Simulation summary

MoRu6Co3 (P3m1); HSE06; theoretical band gap: 0.00 eV
HfZrSnSe6 (R3); HSE06+D3; theoretical band gap: 0.80 eV
ordered Ga0.875Al0.125Se0.625S0.375 (P3m1), ε_biax = +2.25% in the (0001) plane, all other strains zero; HSE06+D3; theoretical band gap: 1.80 eV
Nb (Im-3m), +1.6% biaxial strain in the (110) plane, other dimensions held; AM05; theoretical band gap: 0.00 eV [experiment: unstrained Nb (Im-3m): band gap 0 eV (a metal, no gap)]
InP (Pm-3m); HSE06; theoretical band gap: 0.00 eV [experiment: InP (F-43m): band gap 1.35 eV (300 K)]
VSe (P63/mmc), +2.4% biaxial strain in the (10-10) plane, other dimensions held; HSE06 (remark: not the ground state); theoretical band gap: 1.55 eV
Al6PAs5 (R3); PBE0; theoretical band gap: 3.13 eV
Cs2NaVI6 (P-3m1), [1-100]–[0001] shear strain: +4.5%; r2SCAN (remark: doubtful: the run may have ended in a false, metastable or unconverged electronic or spin state); theoretical band gap: 0.00 eV
Na2MgSnCl6 (R3); DD-r²SCANH; theoretical band gap: 5.75 eV
K3Ag3SbAs (R3m); HSE06; theoretical band gap: 1.88 eV
Nb5WCo4 (P4/mmm), uniaxial strain ∥ [001]: -0.75%; HISS; theoretical band gap: 0.00 eV
LiAg2TaSe4 (I-4); PBEsol; theoretical band gap: 1.03 eV
ordered SnTaTe0.25Se0.75 (I4mm); HSE06+D3(BJ); theoretical band gap: 0.00 eV
TiSn (P6_3/mmc); PBEsol; theoretical band gap: 0.00 eV
Zr3S2Se2Te2 (P3m1), lattice parameters set to Mo3S2Se2Te2 values; HSE06+D3(BJ); theoretical band gap: 0.00 eV
rhombohedral In2O3; DD-RSH-CAM; theoretical band gap: 3.59 eV [experiment: band gap 3.0 eV (corundum type, approximate)]
V2S3 (R-3c); HSE06; theoretical band gap: 0.00 eV
Ge2Bi2Se5, isolated sheet; GW (G₀W₀@r²SCAN); theoretical band gap: 0.99 eV
Mn3Co2PtNi2 (Fmm2); HSE06; theoretical band gap: 0.00 eV
BaSn2Te3 (P-3m1), ordering with P-3m1 symmetry, 33% of pairs unlike; r²SCAN0; theoretical band gap: 1.92 eV
Ar (Fm-3m), external pressure of 4 GPa; PBEsol0; theoretical band gap: 11.42 eV [experiment: Ar (fcc, Fm-3m) at ambient pressure: band gap 14.15 eV]
Pt2NiSi3 (R3m), -2% biaxial strain in the (11-20) plane; HSE06; theoretical band gap: 0.00 eV
IrNiCuAl2 (P3m1), external pressure of 3 GPa; HSE06; theoretical band gap: 0.00 eV
Sr4Sn3O10 (I4/mmm), ε_biax = +2.4% in the (100) plane, all other strains zero; r²SCAN50; theoretical band gap: 6.41 eV